Calculated properties

- Na2TlAs [P21/m], (010) slab, 11.3 Å film: r²SCAN+D4 ionization potential 3.47 eV
- VRu2Zn [P4/mmm]: DFT-HSE06 elastic constant C33 294.7 GPa, elastic constant C44 103.4 GPa, polycrystalline Poisson's ratio ν (Hill average) 0.306
- Sr2PtI [P21/m]: DFT-HSE06 (remark: doubtful: it includes the strain energy of another functional's geometry) formation enthalpy -1.22 eV per atom
- LaCo3CuC [P6/mmm], substitutional P on the C site, 1 in 6: optB88-vdW near-Fermi-level density of states (DOS, window half-width ≈ 0.4 eV) 0.824 states/eV per atom
- Pt3Cu2Al10 [I4/mmm], neutral H at an interstitial site, 30-atom cell: DFT-HSE06 near-Fermi-level density of states (DOS, window half-width ≈ 0.4 eV) 0.288 states/eV per atom
- TaRh [Pmma]: DFT-PBEsol a 13.62 Å, b lattice parameter 2.839 Å, c-axis length 4.778 Å, volumetric mass density 15.31 g cm⁻³, average distance from each atom to its closest neighbor 2.736 Å, minimum nearest-neighbour distance 2.727 Å
- Sc2ZrO [Cmmm], (100) surface, 7.2 Å film: DFT (LDA) workfunction 3.13 eV
- Ti8Al [I4/mmm]: DFT-r2SCAN formation enthalpy -0.09 eV per atom
- TaNbWMo [Cmmm]: DFT-r2SCAN a 6.450 Å, b lattice parameter 12.90 Å, c-axis length 3.225 Å, volumetric mass density 13.71 g cm⁻³, average distance from each atom to its closest neighbor 2.789 Å, avg. distance from Nb to its 8 NNs 2.790 Å [lab value: TaNbWMo (bcc, Im-3m): density 13.7 g/cm³]
- PuB2C [R-3m]: DFT-PBEsol near-Fermi-level density of states (DOS, window half-width ≈ 0.4 eV) 1.298 states/eV per atom, spin polarization around the Fermi energy 80.66 %, maximum local spin moment 4.266 Bohr magnetons
- ScAlGe [C2/m], (100) slab, 16.4 Å film: DFT (LDA) workfunction 3.60 eV
- Sr2Cu3Ga4Ge [P-4m2], substitutional Al on the Ge site, 1 in 4: WC near-Fermi-level density of states (DOS, window half-width ≈ 0.4 eV) 0.392 states/eV per atom
- Cu2VSe4 [P-42m]: r²SCAN+D3(BJ) formation enthalpy -0.44 eV per atom
- wurtzstannite copper zinc tin sulfide, substitutional Pb on the Sn site, 1 in 4: r²SCAN+rVV10 (remark: doubtful: it includes the strain energy of another functional's geometry) substitutional energy 0.90 eV
- Ca3Mg4 [I4/mmm], (101) slab, 7.4 Å film: DFT-r2SCAN surface formation energy 0.73 J/m2
- thenardite-type cadmium orthosilicate, (001) slab, 14.8 Å film: MS-B86bl electron affinity 4.89 eV
- Ba5Sb2O2 [C2/m]: DFT-r2SCAN conduction-band effective mass 0.87 m₀
- Sr5Au4Ge [P4/mmm], substitutional Ba on the Sr site (site 3 of 3), 1 in 20: DFT-HSE06 near-Fermi-level density of states (DOS, window half-width ≈ 0.4 eV) 0.500 states/eV per atom
- Ba3Ru4Ga4 [I-42m], neutral O at an interstitial site, 33-atom cell: DFT-HSE06 computed energy gap between occupied and unoccupied states 0.000 eV
- Au2Bi2O2SeS [Imma]: DFT-r2SCAN formation enthalpy -0.69 eV per atom
- HfTa3WC5 [I4mm], (110) slab, 4.5 Å film: DFT-r2SCAN surface formation energy 1.72 J/m2
- ScNiGa2 [Cmcm], (001) slab, 9.6 Å film: PBEsol+DMFT largest screened d-shell local moment in the paramagnetic phase 0.048 Bohr magnetons, maximum equal-time d-shell moment 1.014 Bohr magnetons, quasiparticle mass enhancement 1/Z 1.075
- ordered Ga2Se1.5Te1.5 [Cm]: r²SCAN0 computed width of the largest electronic gap close to EF 2.488 eV, computed energy gap between occupied and unoccupied states 2.488 eV
- V3Fe3Al2 [R3m], neutral vanadium antisite on the Al site (next to 7 Fe and 7 V), 32-atom cell, from the pure elements: PET-OMat-S (machine-learned potential) formation energy 0.65 eV